Task: estimate the r2SCAN result for orthorhombic LaNi2Al3 (Cmcm, orthorhombic).
Answer: average energy of a set of vacancies 1.96 eV

Q: What does r2SCAN give for Heusler TiMnCo2?
A: The average energy of a set of vacancies is 2.07 eV.

Q: What does r2SCAN give for hexagonal AuIn (P6_3/mmc, hexagonal)?
A: The average energy of a set of vacancies is 0.83 eV.

Q: What does r2SCAN+rVV10 give for orthorhombic SrY3Si4 (Imm2, orthorhombic)?
A: The average energy of a set of vacancies is 1.78 eV.

Q: What does r2SCAN give for orthorhombic ZrGe3 (Cmcm, orthorhombic)?
A: The average energy of a set of vacancies is 0.37 eV.

Task: estimate the r2SCAN result for orthorhombic TaNi (Pmma, orthorhombic).
Answer: average energy of a set of vacancies 1.64 eV

Task: estimate the r2SCAN result for rhombohedral NiSi3 (R-3m, rhombohedral).
Answer: average energy of a set of vacancies 1.66 eV

Q: What does r2SCAN give for rhombohedral Hf2MnCo3 (R-3m, rhombohedral)?
A: The average energy of a set of vacancies is 2.41 eV.